DFT results

VW3C3 in P3m1 by r2SCAN → heat of formation -0.2 eV/atom
Li2OsNbO6 in R-3 by r2SCAN → heat of formation -2.1 eV/atom
Ba2LaSbO6 in Fm-3m by DD-r²SCANH with spin-orbit coupling → smallest vertical gap relative to the band gap Eg, both from DD-r2SCANH 0.00 eV
CuZn in Cmmm by r2SCAN → G 41 GPa, Young's modulus E 113 GPa; vs experiment: CuZn (Pm-3m): shear modulus 36.9 GPa (298 K, Hill average of single-crystal elastic constants, ultrasonic); CuZn (bcc): Young's modulus 98.067 GPa (polycrystal)
Cs2Ca2TeO6 in C2/m by HSE06 → computed VBM–CBM gap 4.4 eV
ordered Na0.8Li0.2F in R-3m by r2SCAN → computed smallest direct gap 7.52 eV
Mg2AlNbO6 in R32 by r2SCAN → V/N 10 Å3/atom
Ba3Fe4MoO12 in R3 by r²SCAN+U → V/N 12 Å3/atom
ZrNb3O6 in R-3 by PBE → crystallographic density Dx 5.42 g/cc, E_compound − E_competing phases -40 meV atom⁻¹, cohesive energy of the solid 7.22 eV/atom
Ba2Zn15Al2 in R-3m by r2SCAN → V/N 18 Å3/atom
ZrSiO4 in I41/amd by r²SCAN+rVV10 → G 108 GPa, Young's modulus E 279 GPa; vs experiment: shear modulus 108.92 GPa (zircon, single crystal, 298 K, Hill average from single-crystal elastic constants, ultrasonic pulse), Young's modulus 195 GPa (zircon, 298 K)
Cs2NbClF6 in Fmm2 by r²SCAN+rVV10 → V/N 26 Å3/atom